The reaction O-H* + Hf(NMe2)4 → O-Hf(NMe2)3* + HNMe2 (Hf(NMe2)4 = tetrakis(dimethylamido)hafnium) at a full inhibitor layer of p-toluidine (bound by toluidine + OH* → C7H8N* + H2O; 4.2 per nm²) on non-crystalline HfO2 with 6.7 surface OH groups per square nanometer (in-plane cell area 1.19 nm², pressure of the gas 10 Pa) was studied in transition-state theory on rev-vdW-DF2//r2SCAN+rVV10 (remark: not checked against measurements; from a constrained structure, not a true saddle; one patch of a glass that a learned potential made; the final products' energy is unknown; with estimated vibrations), where its log₁₀ of the net reaction rate per surface site (s⁻¹) at 150 °C, side reactions ignored equals -71.6, its log₁₀ of the net reaction rate per surface site (s⁻¹) at 250 °C, side reactions ignored equals -58.9 and its log₁₀ of the net reaction rate per surface site (s⁻¹) at 350 °C, side reactions ignored equals -50.3.
The reaction [C4H10O3Si]H* + Hf(NMe2)4 → [C4H10O3Si]Hf(NMe2)3* + HNMe2 (Hf(NMe2)4 = tetrakis(dimethylamido)hafnium) at a full inhibitor layer of butyltrihydroxysilane (bound by Si(nBu)(OH)3 → SiC4H11O3* + ½ H2; 5.1 per nm²), less one molecule per cell, on bare Ru(0001) surface (in-plane cell area 1.57 nm², pressure of the gas 10 Pa) was studied in transition-state theory on r2SCAN+rVV10 (remark: not checked against measurements; a product has no bond to the surface, and might desorb; the reference layer relaxed to a lower form; with estimated vibrations), where its log₁₀ of the net reaction rate per surface site (s⁻¹) at 150 °C, side reactions ignored equals -10.7, its log₁₀ of the net reaction rate per surface site (s⁻¹) at 250 °C, side reactions ignored equals -9.9 and its log₁₀ of the net reaction rate per surface site (s⁻¹) at 350 °C, side reactions ignored equals -9.4.
Within transition-state theory on rev-vdW-DF2//r2SCAN+rVV10, the reaction Mo(NtBu)2(NMe2)2 → Mo(NtBu)2(NMe2)* + NMe2* (Mo(NtBu)2(NMe2)2 = bis(tert-butylimido)bis(dimethylamido)molybdenum) at a full inhibitor layer of aniline (bound by aniline → C6H6N* + ½ H2; 2.7 per nm²) on bare W(110) surface (in-plane cell area 1.48 nm², pressure of the gas 10 Pa) (remark: not checked against measurements; with estimated vibrations) is found to have a log₁₀ of the net reaction rate per surface site (s⁻¹) at 150 °C, side reactions ignored of -25.6, a log₁₀ of the net reaction rate per surface site (s⁻¹) at 250 °C, side reactions ignored of -22.0 and a log₁₀ of the net reaction rate per surface site (s⁻¹) at 350 °C, side reactions ignored of -19.6.
The reaction WCl4* + H2 → WHCl3* + HCl on O-terminated TiN(111) (a complete O layer on the sites of the next N layer, H on a third of the O) carrying the product of O-H* + WCl5 → O-WCl4* + HCl (in-plane cell area 0.93 nm², pressure of the gas 10 Pa) was studied in transition-state theory on optB88-vdW//r2SCAN+rVV10 (remark: not checked against measurements; a lower path may exist; the precursor's own reaction is doubtful), where its log₁₀ of the net reaction rate per surface site (s⁻¹) at 150 °C, side reactions ignored equals -11.1, its log₁₀ of the net reaction rate per surface site (s⁻¹) at 250 °C, side reactions ignored equals -8.3, its log₁₀ of the net reaction rate per surface site (s⁻¹) at 350 °C, side reactions ignored equals -6.4 and its log₁₀ of the net reaction rate per surface site (s⁻¹) at 450 °C, side reactions ignored equals -5.1.
Within transition-state theory on r2SCAN+rVV10, the reaction RuO4 → RuO3* + O* at a full inhibitor layer of isopropanol (bound by iPrOH → C3H7O* + ½ H2; 3.4 per nm²) on bare Cu(111) surface (in-plane cell area 1.48 nm², pressure of the gas 10 Pa) (remark: not checked against measurements; the inhibitors move aside, over an unknown barrier; the product can fall back, so it assumes a further step that takes 1 s; with estimated vibrations) is found to have a log₁₀ of the net reaction rate per surface site (s⁻¹) at 150 °C, side reactions ignored of -1.9, a log₁₀ of the net reaction rate per surface site (s⁻¹) at 250 °C, side reactions ignored of -1.4 and a log₁₀ of the net reaction rate per surface site (s⁻¹) at 350 °C, side reactions ignored of -1.1.
The reaction O-[C3H9Si]* + NiCp2 → O-Ni(C5H5)* + [C3H9Si]C5H5 (NiCp2 = bis(cyclopentadienyl)nickel) at a full inhibitor layer of (dimethylamino)trimethylsilane (bound by SiMe3(NMe2) + H* → SiC3H9* + C2H7N; 2.8 per nm²), less one molecule per cell, on non-crystalline SiO2 with 4.1 surface OH groups per square nanometer (in-plane cell area 1.45 nm², pressure of the gas 10 Pa) was studied in transition-state theory on ωB97M-V//r2SCAN+rVV10 (remark: not checked against measurements; a higher saddle may lie on the way; an unconfirmed saddle; includes a rearrangement of the surface; one patch of a glass that a learned potential made; the slab has a lower form; with estimated vibrations), where its log₁₀ of the net reaction rate per surface site (s⁻¹) at 150 °C, side reactions ignored equals -32.3, its log₁₀ of the net reaction rate per surface site (s⁻¹) at 250 °C, side reactions ignored equals -26.2 and its log₁₀ of the net reaction rate per surface site (s⁻¹) at 350 °C, side reactions ignored equals -22.1.
Within transition-state theory on optB88-vdW//r2SCAN+rVV10, the reaction Mo(PhEt)2 → Mo(PhEt)* + PhEt (Mo(PhEt)2 = bis(ethylbenzene)molybdenum) on amorphous Al2O3 with 7.2 F per nm² (2.22 nm² cell, gas at 10 Pa) (remark: r2SCAN+rVV10 missed its lab check on sticking probabilities; a higher saddle may lie on the way; a lower path may exist; a structure isn't fully relaxed; one patch of a glass that a learned potential made; the saddle covers only part of the step; the slab has a lower form) is found to have a log₁₀ of the net reaction rate per surface site (s⁻¹) at 150 °C, side reactions ignored of -12.9, a log₁₀ of the net reaction rate per surface site (s⁻¹) at 250 °C, side reactions ignored of -8.5, a log₁₀ of the net reaction rate per surface site (s⁻¹) at 350 °C, side reactions ignored of -6.8 and a log₁₀ of the net reaction rate per surface site (s⁻¹) at 450 °C, side reactions ignored of -5.8.
Within transition-state theory on rev-vdW-DF2//r2SCAN+rVV10, the reaction [C4H9S]* + MoF6 → F* + [C4H9S]MoF5* at a full inhibitor layer of butanethiol (bound by BuSH → C4H9S* + ½ H2; 5.9 per nm²) on bare Mo(110) (1.54 nm² cell, gas at 10 Pa) (remark: not checked against measurements; each molecule is taken to wait as the bound ion; from a constrained structure, not a true saddle; the adsorbed precursor is ionized, so this holds only at about one per cell; the product can fall back, so it assumes a further step that takes 1 s; the top may be a constrained point on the way into the layer; with estimated vibrations) is found to have a log₁₀ of the net reaction rate per surface site (s⁻¹) at 250 °C, side reactions ignored of -7.8, a log₁₀ of the net reaction rate per surface site (s⁻¹) at 400 °C, side reactions ignored of -7.3 and a log₁₀ of the net reaction rate per surface site (s⁻¹) at 550 °C, side reactions ignored of -8.2.